DFT results

- Al₂ZnMo (No. 139): r2SCAN meta-GGA formation energy -0.3 eV/atom
- cubic Ir(110) on a cubic GaAs(110) substrate: r2SCAN+rVV10 with HSE06 band edges (remark: this method failed a lab check: a barrier's change between two metals on one substrate) Schottky barrier Φ_n 0.589 eV, Schottky barrier Φ_p 0.716 eV [observed: Ir on GaAs: Schottky barrier for electrons = 0.9 eV (film, 1e+16 carriers per cm³, MOCVD-grown GaAs, metal deposited in UHV, I-V)]
- monoclinic CuAl(10-1) on top of anti-ThCr2Si2-type La₂BiO₂(103): r2SCAN+rVV10 W_sep 1.72 J/m^2, shortest film–substrate distance 1.81 angstrom, ΔΦ (CuAl relative to La₂BiO₂) 0.521 eV
- calcium peroxide (CaO₂) (No. 139): r2SCAN meta-GGA misfit strain for the best symmetry-preserving match to Ge(001) 13.2 %, minimum matching area on Ge(001) within 2% lattice mismatch 113 Å², epitaxial strain on Ge(001) (best simple symmetry-preserving lattice match) 13.2 %, misfit strain for the best simple lattice match to Ge(001) 13.2 %
- rhombohedral Ni₃Se₂(11-20) on top of rhombohedral LaSb₅O₁₂(10-14), fit 2: r2SCAN+rVV10 shortest film–substrate distance 1.83 angstrom, interface dipole barrier -0.0546 eV
- P-3m1 ZrS2(0001) on P4/nmm NaMgAs(001): r2SCAN+rVV10 W_sep 0.546 J/m^2, shortest film–substrate distance 2.85 angstrom, interface dipole barrier 2.50 eV
- rock salt-type ZrN(110)–CuZn(110) interface: r2SCAN+rVV10 W_sep 2.71 J/m^2, work of adhesion (capped at twice the metal surface energy) 2.71 J/m^2, equilibrium contact angle 47.5 °, equilibrium interfacial distance d_0 2.30 angstrom
- cubic CoGa(110) on top of tetragonal SrTiN₂(001): r2SCAN+rVV10 shortest film–substrate distance 3.20 angstrom, interface dipole barrier 2.23 eV